Computed values

| Crystal | Case | Method | Remark | Result |
|---|---|---|---|---|
| an isolated pair of neutral N and Xe atoms | lowest electronic state found, positive if the Xe end is positive | scalar-relativistic r2SCAN | - | dipole moment (3 Å apart) 0.25 D; dipole moment (3.25 Å apart) 0.13 D |
| the aqueous cleavage of the Si-Si bond of Si(SiH3)F2-SiH3 (a cluster model of silicon) by water (helped by ethylenediamine) | 3 further explicit waters, etchant at 1 mol/L, associative path | LC-ωPBE-D3(BJ)/SMD//B3LYP-D4 | this method missed its lab check | Gibbs energy of the fourth transition state relative to the separated reactants (H transfer, 25 °C) -1.8 kJ/mol; Gibbs energy of the product complex relative to the separated reactants (25 °C) -137.9 kJ/mol |
| amorphous 1:1:2 indium-gallium-zinc oxide | O atom (bonded to 1 In, 1 Ga and 2 Zn; 3.82 Å from the defect) at an O vacancy (charge 0; the missing O was bonded to 1 In and 3 Zn; nearest metals In at 1.6 Å, Zn at 1.8 Å, Zn at 2.3 Å, Zn at 2.4 Å and Ga at 3.6 Å) | r2SCAN meta-GGA | not checked against measurements; a learned potential made the glass; with the core hole its sign may differ | initial-state O 1s binding-energy shift (relative to its element's mean in the defect-free film) 0.36 eV; initial-state O 1s binding-energy shift (relative to the same atom without the defect) 0.19 eV |
| single Cu adatom at an A step (with a square microfacet) of fcc Co(111) | - | transition-state theory on r2SCAN+rVV10 with RPBE's prefactor | this method missed its lab check on barriers; only a scale, as the barrier is under 3 kT | rate per path of hopping on the terrace (25 °C) 1.2e+11 s⁻¹; rate per path of hopping on the terrace (100 °C) 2.1e+11 s⁻¹; rate per path of hopping on the terrace (250 °C) 3.8e+11 s⁻¹; rate per path of hopping on the terrace (400 °C) 5.2e+11 s⁻¹ |
| amorphous 3:1:2 indium-gallium-zinc oxide | O atom (neighbours Zn at 1.94 Å (which has 3 O), Zn at 1.97 Å (4 O), Zn at 1.99 Å (4 O), Zn at 2.00 Å (4 O); 3.18 Å from the defect) at an O vacancy (charge 0; the missing O was bonded to 1 In, 1 Ga and 2 Zn; nearest metals Ga at 1.8 Å, Zn at 1.9 Å, Zn at 2.4 Å, In at 2.5 Å and In at 3.4 Å) | LAK on r2SCAN geometries | such values missed their lab check; a learned potential made the glass | quadrupole coupling C_Q of ¹⁷O -1.23 MHz; field-gradient asymmetry η 0.56 |
| a-Ga-Zn-O (cation ratio Ga:Zn = 5:1) | O atom (bonded to 1 Ga and 2 Zn at 1.88 to 1.93 Å), melt-quench model no. 1, without defects | HSE06 on r2SCAN geometries | such values missed their lab check; a learned potential made the glass | quadrupole coupling C_Q of ¹⁷O 5.56 MHz |
| Al(CH3)F2(ads) → Al(CH3)F(ads) + F(ads) on CoAl(110) with mixed Al/Co termination | - | rev-vdW-DF2 | this method missed its lab check | activation barrier from the adsorbed reactant 0.60 eV; energy of the transition state relative to the gas-phase reactant -1.07 eV |
| α-quartz O2Si | Mg(Si)-H(i), charge -1, atom: Mg with 4 O at 1.84 to 2.07 Å, part of the defect | r2SCAN meta-GGA | - | Bader charge of Mg (ground state) 1.67 e |
| an O vacancy near the interface of HfO2/SiO2 on Si(110) | 2.9 Å into the amorphous HfO2 from interface 2, the first interface of SiO2 with HfO2, at a site bonded to 4 Hf, Fermi level at the VBM of Si, against O2 molecules | HSE06 hybrid DFT | one site in one model; a nearby site is lower; a lower state of another sort isn't counted; not checked against measurements | formation energy (charge +1) 5.14 eV; formation energy (charge 0) 6.33 eV |
| amorphous In-Ga-Zn oxide (In:Ga:Zn = 4:2:3) | Zn atom (bonded to 4 O; 3.29 Å from the defect) at an O vacancy (charge 0; the missing O was bonded to 1 In and 2 Ga; nearest metals Ga at 1.5 Å, In at 1.7 Å, Ga at 2.9 Å, In at 3.0 Å and Zn at 3.2 Å) | LAK on r2SCAN geometries | such values missed their lab check; a learned potential made the glass | quadrupole coupling C_Q of ⁶⁷Zn -29.2 MHz |
| a-In-Ga-O (cation ratio In:Ga = 1:2) | Ga atom (neighbours O at 1.86, 1.87, 1.88 and 1.89 Å; nearest metal Ga at 2.91 Å; 2.47 Å from the defect) at interstitial H (charge +1; as a hydroxyl; nearest metals Ga at 2.5 Å, In at 2.6 Å, In at 2.6 Å, In at 2.9 Å and In at 2.9 Å) | LAK on r2SCAN geometries | such values missed their lab check; a learned potential made the glass; includes a lasting rearrangement of the glass | quadrupole coupling C_Q of ⁷¹Ga -6.8 MHz; field-gradient asymmetry η 0.57 |
| 2×1-reconstructed Si(100) with both atoms of each dimer terminated by one H apiece | reaction SiH3(NSi2H6) → SiH3* + NSi2H6* (opening one of the surface's Si-Si bonds), supercell area of 1.18 nm² | r2SCAN+rVV10 | - | length of the new Si-Si bond in the product 2.34 Å; length of the new N-Si bond in the product 1.74 Å |
| [Pd(NH3)2(OH)(H2O)]+ in water | SP-4 geometry, singlet spin state | ωB97M-V/SMD//B3LYP-D4 with 12 explicit outer waters | - | total intrinsic atomic orbital charge on the outer waters 0.11 e |
| gas-phase insertion of Ir(acac) into NH3 to form IrH(acac)(NH2) | acac: acetylacetonate | CCSD(T)//ωB97X-D3(BJ) | the same calculation in ωB97M-V missed its lab check on activation energies; its basis overbinds saddles with such heavy atoms, so the barrier is probably too low | activation enthalpy at 298 K (from separated reactants, singlet path) -75.8 kJ/mol |
| CH3N(CH2)CH3(ads) → CH3N(CH)CH3(ads) + H(ads) on NiAl(110) with mixed Al/Ni termination | - | harmonic transition-state theory on RPBE//rev-vdW-DF2 | - | log10 of the forward rate constant in s⁻¹ (200 °C) 5.1; log10 of the forward rate constant in s⁻¹ (300 °C) 6.5; log10 of the forward rate constant in s⁻¹ (400 °C) 7.5; log10 of the backward rate constant in s⁻¹ (300 °C, per site at unit coverages) 8.8 |
| bare (111)-oriented Cu2O surface | ordered monolayer of the carboxylic acid C13H26O2 (R-COOH → RCOO* + H*, R = dodecyl, H* on a surface anion), packing density 3.23 molecules/nm², 1 per supercell | r2SCAN+rVV10 on rev-vdW-DF2 geometries | not checked against measurements; a non-stoichiometric surface may be more stable; protons moved, so the layer isn't quite the equation's product; includes a rearrangement of the surface | reaction energy per molecule (from the uncoated surface and the gas, negative if favourable) -2.47 eV |
| slab of Pca2_1 Hf0.5Zr0.5O2(001) in contact on both sides with the Si face of short-circuited CoSi2(001) electrodes | ordered alloy slab spanning 8 cation planes, fluorite-phase CoSi2 constrained to the film's in-plane lattice, one domain, abrupt interfaces, polarization defined against cubic fluorite | r2SCAN+rVV10 | the same calculation in HSE06 missed its lab check; the electrode is strained by up to 5.1% | electron barrier (interface that the polarization points away from) 1.57 eV; electron barrier (interface that the polarization points toward) 1.47 eV; hole barrier (interface that the polarization points away from) 3.01 eV; hole barrier (interface that the polarization points toward) 3.11 eV |
| a-Ga-Zn-O (cation ratio Ga:Zn = 1:2) | O atom (bonded to 2 Ga and 1 Zn at 1.81 to 1.99 Å) (the lower in coupling of 2 such), melt-quench model no. 1, without defects | HSE06 on r2SCAN geometries | such values missed their lab check; a learned potential made the glass | quadrupole coupling C_Q of ¹⁷O 5.08 MHz |
| the gas-phase reaction InF3(C2H4) → InF3 + C2H4 | - | a collision-limit estimate on r2SCAN-D4//PBE0-D3(BJ) | not checked against measurements | log10 of an upper bound on the high-pressure rate constant in s⁻¹ (200 °C) 7.6; log10 of an upper bound on the high-pressure rate constant in s⁻¹ (300 °C) 9.0; log10 of an upper bound on the high-pressure rate constant in s⁻¹ (400 °C) 10.0 |
| [Hf(CH3O3S)(OH)3(H2O)2] in aqueous solution | distorted octahedral, singlet, ligand bound by 1 sulfuryl O; ligand, in any protonation state: methanesulfonate | B3LYP-D4/C-PCM with no outer waters | - | bond length from Hf to the ligand's sulfuryl O 2.208 Å; bond length from Hf to hydroxide 1.996 Å; shortest bond length from Hf to water 2.316 Å; longest bond length from Hf to water 2.326 Å |
| single Sb atom on suspended single-layer 1H-MoS2 with one V_S in the top face | - | RPBE on r2SCAN+rVV10 geometries | the same calculation in r2SCAN+rVV10 missed its lab check | binding energy (at its deepest site, against the free atom, positive if bound) 2.33 eV; energy relative to the free atom (at the transition state for passing through) 5.21 eV; energy relative to an adatom on the pristine sheet (at its deepest site) -2.53 eV; energy relative to an adatom on the pristine sheet (at the transition state for passing through) 5.01 eV |
| intermediate formed when AlCl3 undergoes gas-phase ligand exchange with Al(CH3)3 to yield Al(CH3)Cl2 and Al(CH3)2Cl | spin singlet, original and newly formed bonds coexisting | ωB97M-V//ωB97X-D3(BJ) | not checked against measurements | enthalpy at 298 K relative to the separated reactants -124.2 kJ/mol |
| SiH2SiH2/TiSi(210) (Si termination, lattice parameters b < c < a) | - | rev-vdW-DF2 | this method missed its lab check | formation energy (against SiH4(g) and H2(g)) -1.66 eV |
| an isolated pair of neutral Ga and Ag atoms | lowest electronic state found, classical scattering by the repulsive part of the potential, by centre-of-mass energy | scalar-relativistic r2SCAN | not checked against measurements | momentum-transfer cross section (at 100 eV) 4.39 Å²; momentum-transfer cross section (at 300 eV) 2.82 Å²; momentum-transfer cross section (at 1000 eV) 1.52 Å²; momentum-transfer cross section (at 3000 eV) 0.813 Å² |